the reaction CHCHCC* → C2H2* + C2* on Co/Si-terminated CoSi2(110); rev-vdW-DF2 (remark: this method missed its lab check); reaction barrier measured from the adsorbed reactant: 1.15 eV
the aqueous cleavage of the Si-O bond of SiF3-OGa(OH)2(H2O) (a cluster model of a silicate of Ga) by HF, 3 further explicit waters, etchant at 1 mol/L, an alternative to the lowest path found, associative path; PBE0-D3(BJ)/SMD//B3LYP-D4 (remark: this method missed its lab check; the metal has fewer neighbors than in many solids, so may react far more easily than its film; the metal may hold too few waters; forms with a further bridge, which can be much lower, were left out); Gibbs energy of activation at 25 °C taken as the largest increase from the reactants or any preceding minimum: 39.3 kJ mol⁻¹
Pca2₁ HfO2 with 6.25% Ti on the cation sites, (001) thin film, 0% epitaxial strain, one Hf30Ti2O64 SQS supercell, lowest unconstrained path found for ferroelectric switching of 32 f.u.; DFT (PBEsol) (remark: not checked against measurements); energy barrier to polarisation reversal, ΔEb: 32.4 meV per formula unit
hydroxylated anatase TiO2(001) surface (4.7 terminal OH/nm²), C atom (bonded to 2 H, N and C; one of 3 alike) of intact adsorbed NEt3, adsorbed at an areal density of 0.78/nm²; r2SCAN+rVV10 (remark: the real surface's full reconstruction is left out; at best metastable, as a reacted form is lower); minimum C–H bond length: 1.09 Å; d_max(C–H): 1.10 Å; C–N bond length: 1.49 Å; carbon–carbon bond length: 1.51 Å; vertical distance above the highest heavy atom of the adsorbate-free surface: 1.7 Å
amorphous In-Ga mixed oxide with a molar In-to-Ga ratio of 1:5, O atom (bonded to 3 Ga; 3.59 Å from the defect) at interstitial H (charge +1; as a hydroxyl; nearest metals Ga at 2.3 Å, Ga at 2.5 Å, In at 2.5 Å, Ga at 2.6 Å and Ga at 3.0 Å); LAK on r2SCAN geometries (remark: such values missed their lab check; a learned potential made the glass); nuclear quadrupole coupling constant C_Q of ¹⁷O: 4.83 MHz
amorphous InGaZnO4 with an amorphous Al2O3 overlayer, Al atom (bonded to 4 O at 1.73 to 1.79 Å; 2.3 Å from the defect's centre; 3.4 Å into the amorphous Al2O3 from the interface) at an O vacancy with added H (charge +3; 3.4 Å into the amorphous Al2O3 from the interface) in a stack; r2SCAN ΔSCF on HSE06 geometries (remark: atoms' shifts narrowly missed their lab check; one small model of the interface; includes a wider rearrangement of the stack; atoms move off their sites; the passivant doesn't stay bonded at the defect; the frozen core made Al's shifts 12% off in test molecules); ΔEB(Al 2p) referenced to the average line position inside the a-Al2O3 layer without the defect: 0.30 eV
the reaction AlH(Me-amd)* → AlH* + Me-amd* on Co(0001), Me-amd: N,N'-dimethylacetamidinate; rev-vdW-DF2 (remark: this method puts whole depositions too far uphill); surface reaction energy ΔE, each adsorbate in its own cell: 0.81 eV
HfZrO4 (space group Pc), F on O's site next to Y on Hf's site, polar orthorhombic phase, Hf and Zr in alternate (001) planes, charge +1, spin 1/2, on the O site with 2 Hf and 1 Zr at a mean 2.11 Å, about C1 symmetry, nucleus: Zr with 7 O at 2.05 to 2.24 Å, 2.17 Å from the atom with the most spin; PBEsol on HSE06 geometries (remark: a lower, rearranged state exists; the isotropic part is numerically unsure by about 3 MHz; the isotropic part lacks core polarization); ⁹¹Zr isotropic hyperfine coupling constant: 8.64 MHz
dried amorphous SiO2, with strained, exposed Si and 1.4 free OH per nm², reaction O-H* + AlMe3 → O-AlMe2* + CH4 (first ligand exchange), 1.45 nm² cell; RPBE//r2SCAN+rVV10 (remark: r2SCAN+rVV10 missed its lab check on barriers; one patch of a glass that a learned potential made); energy barrier measured from the adsorbed state: 0.26 eV; transition-state energy relative to the separated reactants: 0.25 eV; reverse barrier height with respect to the products in their adsorbed state: 1.56 eV
MoP (space group P-6m2, No. 187), B_i diffusion, along [001], the fastest diffusion direction, p(B2H6) = p(H2) = 1 bar, assuming a dilute solution and no compound formation; PBEsol + harmonic transition-state theory on rescaled r2SCAN geometries and vibrations (remark: not checked against measurements); log₁₀[Φ/(atoms m⁻¹ s⁻¹)] at 100 °C: -13.1; log₁₀[Φ/(atoms m⁻¹ s⁻¹)] at 400 °C: 5.0; log₁₀[Φ/(atoms m⁻¹ s⁻¹)] at 800 °C: 13.5
[Ru(C2H4NO2)2(OH)(H2O)] (solvent: water), octahedral, doublet, ligand bound by 2 amine N and 2 carboxyl O; ligand, in any protonation state: glycinate; ωB97M-V/SMD//B3LYP-D4 with no outer waters; lowest Ru–O(carboxyl) Wiberg bond index: 0.36; max WBI(Ru–O_carboxyl): 0.47; Ru–N(amine) Wiberg bond index: 0.38; Wiberg index for the ruthenium–hydroxide bond: 0.64; Wiberg bond index for Ru–O(aqua): 0.29
aqueous oxidation of the Si-P bond of SiH2(OH)-PH2 (a cluster model of phosphorus-doped silicon) by H2O2 with HCl, microsolvated by 3 additional waters, 1 M etchant with its components preassociated, oxidation via a stepwise route; LC-ωPBE-D3(BJ)/SMD//B3LYP-D4 (remark: this method missed its lab check); G_rel of the reactant complex (RC) at 25 °C, with the infinitely separated reactants set to zero: 17.8 kJ mol⁻¹; Gibbs free energy of the first transition state (Si-O bond formation and 2 H transfers) relative to the separated reactants at 25 °C: 54.5 kJ mol⁻¹; ΔG of the adduct intermediate with respect to the separate reactants at 25 °C: 45.8 kJ mol⁻¹; ΔG(TS2) vs. separated reactants (P–O forming, Si–P and O–O breaking, H transfer, 25 °C): 113.5 kJ mol⁻¹; ΔGPC relative to isolated reactants (T = 25 °C): -415.1 kJ mol⁻¹
clean Nb(110), reaction H2O → OH* + H* (dissociative adsorption), surface cell area 1.23 nm²; rev-vdW-DF2//r2SCAN+rVV10 (remark: not checked against measurements); E_ads of the unreacted molecule (negative = bound): -0.68 eV; product energy referenced to the separated reactants: -2.90 eV
Si dangling bond (backed by two Si and one O) with As in place of the Si near the interface of SiO2 on Si0.75Ge0.25(001) strained to Si, within Si0.75Ge0.25, 0.8 Å from interface no. 2; HSE06 hybrid DFT (remark: one site in one model); net spin moment, q = -1: 1 Bohr magnetons; d_min of the As atom (bond to Si, q = -1): 2.343 Å; net atomic charge on the As atom from IAO population analysis, charge state -1: -0.05 e; max. Hirshfeld spin per atom (As, q = -1): 0.60 Bohr magnetons
reaction Ni(tmeda)Cl2* → Ni(CH3N(CH2)CH2CH2N(CH3)CH3)Cl2* + H* on Al-terminated NiAl(100), tmeda: tetramethylethylenediamine; rev-vdW-DF2 (remark: this method puts whole depositions too far uphill); surface reaction energy ΔE, each adsorbate in its own cell: -0.83 eV
wurtzite CdSe, space group P6₃mc (No. 186), doped with Cl at 2.78% of the Se sites (4.9×10^20 cm^-3), neutral dopant repeated periodically, cell clamped at the dopant-free r2SCAN+rVV10 lattice, SO coupling ignored; HSE06 on r2SCAN geometries (remark: not checked against measurements); dopant-induced VB edge shift (host-core reference): -0.041 eV; retained spectral weight at the valence band maximum (VBM): 94 %; Cl share of the VB edge: 0.2 %; shift of the conduction band minimum on doping, referenced to the host atomic cores: -0.109 eV; spectral weight retained by the conduction band edge: 99 %; CBM weight on Cl: 0.9 %
GeS2 glass, reaction S-S + HCl → S-Cl + H-S of one molecule with one S-S bond, at one 2.06 Å bond picked for a low product, with the attacked S bonded to 1 S and 1 Ge, and the leaving S to 1 S and 1 Ge at an angle of 114° to the bond; r2SCAN on r2SCAN+rVV10 geometries (remark: not checked against measurements; a learned potential made the glass); insertion energy of the intact molecule from the gas phase to a site beside the bond in the empty glass: -0.23 eV
normal spinel MgAl2O4, interstitial silver; DD-RSH-CAM (remark: a lower state may be missing; this method missed its lab check on levels); E_ZPL (electron capture, initial charge +2): 6.64 eV; dFC (electron capture, initial charge state +2): 1.41 eV; mean energy of the phonons coupled to electron capture by a center of charge +2: 86 meV; lower-bound Huang-Rhys factor for capture of an electron by the defect with charge +2: 16.5; classical barrier height Eb for radiationless electron capture at defect charge +2: 4.85 eV; luminescence band maximum for radiative capture of an electron by the defect with charge +2: 5.23 eV
gas-phase dissociative ionization e⁻ + As(NEt2)2(OH) → As(NEt2)(OH)⁺ + NEt2 + 2 e⁻; PBE0-D3(BJ)//ωB97X-D3(BJ) (remark: not checked against measurements); thermochemical reaction threshold ΔE(0 K): 8.49 eV
Al on Si's site in a stack of amorphous HfO2 and amorphous SiO2 between TiN(001) electrodes with 1.7 more O per nm², 2.9 Å from the electrode's outer plane at interface 2 (with the amorphous SiO2), at a site bonded to 4 O, 8.6×10¹³ per cm²; LAK (remark: one site in one model; only its sign was checked against measurements); ΔΦe, positive for increasing effective work function: 0.47 eV
V_O + H near the Al2O3/GaN(0001) interface, amorphous Al2O3 on GaN(000-1) (N face), interface no. 2, 1.1 Å from the interface into the Al2O3; TASK (remark: one site in one model; one charge is only metastable; the passivant doesn't stay bonded at the defect; includes a wider rearrangement of the stack; its depth differs with its charge; the same calculation in HSE06 missed its lab check); ε(+2/+1) − E_VBM, GaN: -0.26 eV; ε(+1/0) − E_VBM, GaN: 3.23 eV
H2O on Ru(10-15) with 2.4 Me-amd nm⁻² preadsorbed, 1.69 nm² cell, Me-amd: N,N'-dimethylacetamidinate; rev-vdW-DF2; net atoms-in-molecules (AIM) charge of the adsorbate: -0.04 e; work-function difference between the surface with and without the adsorbate: 0.07 eV; upper end of the adsorbate's harmonic vibrational spectrum: 3386 cm⁻¹
amorphous In-Ga-Zn oxide (In:Ga:Zn = 2:1:1), O atom (of a hydroxyl; neighbours In at 2.08 Å (which has 6 O), In at 2.29 Å (6 O), In at 2.51 Å (7 O); H at 0.982 Å; 0.98 Å from the defect) at interstitial H (charge +1; as a hydroxyl; nearest metals Zn at 2.5 Å, In at 2.5 Å, Ga at 2.7 Å, In at 2.7 Å and In at 2.9 Å); LAK with a full core hole on r2SCAN geometries (remark: such values missed their lab check; a learned potential made the glass; includes a lasting rearrangement of the glass); change in oxygen K-edge X-ray absorption onset energy from that of the same atom without the defect: 1.99 eV; O K-edge XAS centroid shift vs. the same atom in the defect-free structure: 0.86 eV
sinoite (Si2N2O), Sb_i diffusion, path: the lowest for long-range travel along one line, charge -1; HSE06 hybrid DFT (remark: a rival form or path lies close; not checked against measurements); lowest eigenvalue of the saddle-point elastic dipole tensor relative to the orientation-averaged ground state (positive for lattice expansion): -3.1 eV; ΔP2 (ΔP1 ≤ ΔP2 ≤ ΔP3), principal values of the saddle-point elastic dipole minus the orientation-averaged ground-state dipole, positive = expansive: 4.0 eV; maximum eigenvalue of the elastic dipole difference P_saddle − ⟨Pgs⟩, with ⟨ ⟩ the average over orientations (positive = expansive): 18.1 eV
corundum (Al2O3), aluminum-site technetium, N↑ − N↓ equivalent to 1 μB at q = -1 and 0 μB at q = -2; HISS; total mass-weighted distortion ΔQ (-1/-2): 1.47 amu^½ Å; maximum displacement of any atom between the q = -1 and q = -2 geometries: 0.10 Å
the gas-phase dissociative ionization e⁻ + ZrCl3(hmds) → ZrCl3 + hmds⁺ (rearranged) + 2 e⁻, hmds: bis(trimethylsilyl)amido; PBE0-D3(BJ)//ωB97X-D3(BJ) (remark: not checked against measurements); thermochemical reaction threshold ΔE(0 K): 10.19 eV
clean (100)-oriented TiN surface, Si atom (in Cl3Si; bonded to 3 Cl, and to Ti of the surface; one of 2 alike) of the adsorbed product of the step Si2Cl6 → SiCl3* + SiCl3* (SiCl3 = trichlorosilyl), adsorbed at an areal density of 0.86/nm²; r2SCAN ΔSCF on r2SCAN+rVV10 geometries (remark: not checked against measurements; the product may have lower forms); vacuum-referenced Si 2p3/2 binding-energy shift (work function of the adsorbate-free surface added) vs. gas-phase Si2Cl6 (Si bonded to 3 Cl and Si): -4.51 eV; initial-state contribution to the Si 2p3/2 core-level shift relative to Si bonded to 3 Cl and Si in gas-phase Si2Cl6 (work function of the adsorbate-free surface added): -2.39 eV; core-hole relaxation part of the work-function-corrected ΔEB(Si 2p3/2) w.r.t. Si attached to 3 Cl and Si in gas-phase Si2Cl6 (adsorbate-free surface's φ added): -2.12 eV
the aqueous equilibrium [Te(C3H2O4)(OH)5]⁻ ⇌ [TeO(C3H2O4)(OH)4]²⁻ + H⁺, ligand, in any protonation state: malonate; PBE0-D3(BJ)/SMD//B3LYP-D4 with no outer waters and a literature proton hydration energy (remark: the same calculation in ωB97M-V/SMD missed its lab check; the method's mean absolute error on like measurements is 4.1 log units); acid dissociation exponent at 25 °C: 9.8
previously adsorbate-free (110) face of rutile-structure GeO2 loaded with 8.4 HCl per square nanometer, removal of one surface atom as H2O(g), surface unit cell of 1.07 nm²; r2SCAN+rVV10 (remark: not checked against measurements; an upper bound; sensitive to the slab's thickness); lowest removal energy found among the sites, with any ligands supplied by the surface: 1.14 eV
vacant O site in low-density amorphous InGaZnO4 (mass density 5.24 g/cm³), EF at the CBM, referenced to ½O2; HISS (remark: a learned potential made the glass; not checked against measurements); std. dev. over samples of E_f at the most stable site, charge +2: 0.29 eV
cubic Y2O3 (space group Ia-3), Sn on Y's site, on the Y site with 6 O neighbours at a mean 2.28 Å, net spin 0 μB at charge -1 and 1 μB at charge -2; r2SCAN meta-GGA (remark: one charge is never the lowest (negative U); the host also self-traps holes; such energies were too low in their lab check); Eem^vert (h⁺ capture, initial q = -2): 3.27 eV
MgO, magnesium-site platinum, N↑ − N↓ equivalent to 2 μB at q = 0 and 1 μB at q = -1; HISS (remark: such values missed their lab check); lattice relaxation energy in charge state 0, starting from the relaxed structure of charge state -1: 1.57 eV; mean number of phonons emitted (Huang–Rhys factor) on relaxing in charge state 0 from the charge -1 geometry: 27; ħω_eff, charge state q = 0, along the 0/-1 configuration coordinate: 51 meV; lattice relaxation energy in charge state -1, starting from the relaxed structure of charge state 0: 1.60 eV; mean number of phonons emitted (Huang–Rhys factor) on relaxing in charge state -1 from the charge 0 geometry: 27; ħω_eff, charge state q = -1, along the 0/-1 configuration coordinate: 52 meV